Calculated properties

| Formula | System | Theory | Remark | Result |
|---|---|---|---|---|
| an isolated pair of neutral Li and W atoms | lowest electronic state found, relative to the separate atoms | scalar-relativistic CCSD(T) | not checked against measurements; lacks spin-orbit coupling, which matters here | potential energy of interaction with the atoms 0.7 Å apart 122.0 eV; potential energy of interaction with the atoms 0.8 Å apart 75.17 eV; potential energy of interaction with the atoms 0.9 Å apart 46.85 eV; potential energy of interaction with the atoms 1 Å apart 29.38 eV; potential energy of interaction with the atoms 1.1 Å apart 18.64 eV; potential energy of interaction with the atoms 1.2 Å apart 12.10 eV |
| an isolated pair of neutral K and Te atoms | lowest electronic state found, relative to the separate atoms | scalar-relativistic Hartree-Fock | not checked against measurements | potential energy of interaction with the atoms 1.2 Å apart 88.88 eV; potential energy of interaction with the atoms 1.3 Å apart 61.60 eV; potential energy of interaction with the atoms 1.4 Å apart 42.91 eV; potential energy of interaction with the atoms 1.5 Å apart 30.25 eV; potential energy of interaction with the atoms 1.6 Å apart 21.68 eV; potential energy of interaction with the atoms 1.8 Å apart 11.55 eV |
| isolated neutral Sc–Mo diatomic system | lowest-lying state found, measured from the free-atom dissociation limit | scalar-relativistic PBE0 | not checked against measurements | potential energy of interaction with the atoms 1.2 Å apart 41.85 eV; potential energy of interaction with the atoms 1.3 Å apart 24.84 eV; potential energy of interaction with the atoms 1.4 Å apart 14.06 eV; potential energy of interaction with the atoms 1.5 Å apart 7.435 eV; potential energy of interaction with the atoms 1.6 Å apart 3.574 eV; potential energy of interaction with the atoms 1.8 Å apart -0.183 eV |
| isolated neutral Be–Pb diatomic system | lowest-lying state found, measured from the free-atom dissociation limit | scalar-relativistic r2SCAN | not checked against measurements; lacks spin-orbit coupling, which matters here | potential energy of interaction with the atoms 0.8 Å apart 125.5 eV; potential energy of interaction with the atoms 0.9 Å apart 79.79 eV; potential energy of interaction with the atoms 1 Å apart 52.00 eV; potential energy of interaction with the atoms 1.1 Å apart 34.57 eV; potential energy of interaction with the atoms 1.2 Å apart 23.28 eV; potential energy of interaction with the atoms 1.3 Å apart 15.75 eV |
| an isolated pair of neutral Sb and Ir atoms | lowest electronic state found, relative to the separate atoms | scalar-relativistic PBE0 | not checked against measurements; lacks spin-orbit coupling, which matters here | potential energy of interaction with the atoms 1.8 Å apart 4.505 eV; potential energy of interaction with the atoms 2 Å apart -0.990 eV; potential energy of interaction with the atoms 2.2 Å apart -2.562 eV |
| isolated neutral Zr–Hg diatomic system | lowest-lying state found, measured from the free-atom dissociation limit | scalar-relativistic LDA | not checked against measurements | potential energy of interaction with the atoms 2.4 Å apart -0.383 eV; potential energy of interaction with the atoms 2.6 Å apart -0.796 eV; potential energy of interaction with the atoms 2.8 Å apart -0.859 eV |
| isolated neutral Mg–Sc diatomic system | lowest-lying state found, measured from the free-atom dissociation limit | scalar-relativistic Hartree-Fock | not checked against measurements | potential energy of interaction with the atoms 0.15 Å apart 9032.6 eV; potential energy of interaction with the atoms 0.2 Å apart 5189.0 eV; potential energy of interaction with the atoms 0.25 Å apart 3255.6 eV; potential energy of interaction with the atoms 0.3 Å apart 2206.0 eV; potential energy of interaction with the atoms 0.35 Å apart 1586.1 eV; potential energy of interaction with the atoms 0.4 Å apart 1140.5 eV |
| isolated neutral Ni–Sr diatomic system | lowest-lying state found, measured from the free-atom dissociation limit | scalar-relativistic LDA | not checked against measurements | potential energy of interaction with the atoms 0.25 Å apart 10779.2 eV; potential energy of interaction with the atoms 0.3 Å apart 7048.5 eV; potential energy of interaction with the atoms 0.35 Å apart 4673.9 eV; potential energy of interaction with the atoms 0.4 Å apart 3246.5 eV; potential energy of interaction with the atoms 0.45 Å apart 2328.2 eV; potential energy of interaction with the atoms 0.5 Å apart 1694.5 eV |